Simulation summary

When a surface Ru atom (bonded to 9 Ru, and to Cl and Ti of the adsorbate; 0.1 Å above the adsorbate-free surface's top heavy atom) beside the adsorbed product of the step TiCl2* → TiCl* + Cl* (earlier: TiCl4 dissociates at its bond to Cl, then the fragment gives Cl to the face) on uncovered (0001) face of ruthenium (coverage 0.99 × 10¹⁴ cm⁻²) is calculated with PBEsol ΔSCF on r2SCAN+rVV10 geometries (remark: its lab check passed, but had no case like this; the product may have lower forms), the binding energy E_b of the ruthenium 3d5/2 level with respect to the Fermi energy after calibration to one experimental line is 279.77 eV and the Ru 3d5/2 BE shift from the substrate signal is -0.23 eV.